First-principles data

| Formula | Symmetry | Case | Functional | Result |
|---|---|---|---|---|
| Mg2HgZn5Se8 | P3m1 | +3% uniaxial strain along [11-20] | rev-vdW-DF2 | calculated minimum direct band gap 0.344 eV |
| Mo$_{2}$Ti$_{2}$S$_{5}$Te$_{3}$ | P3m1, trigonal | +1.5% strain applied along the [1$\bar{1}$00] axis | r²SCAN+D3(BJ) | unit cell dimension a 3.404 Å; lattice constant c 25.79 Å; D$_{calc}$ 5.391 g/cm³; average nearest-neighbour interatomic distance 2.494 Å; shortest Mo–neighbor distance in the first coordination shell 2.426 Å; first-shell Mo bond distance (max.) 2.722 Å |
| Ga$_{2}$Au$_{2}$Se$_{3}$S | Cm, monoclinic | - | PBEsol | one-third of the trace of the high-frequency dielectric tensor 7.973; orientationally averaged refractive index in the long-wavelength limit 2.824 |
| YNa$_{2}$SbTe$_{4}$ | P2/m, monoclinic | - | r²SCAN | D$_{calc}$ 5.000 g/cm³; average nearest-neighbour interatomic distance 3.128 Å; unit cell dimension a 7.695 Å; b 4.417 Å; lattice constant c 7.914 Å; β angle of the conventional unit cell 108.7 degrees |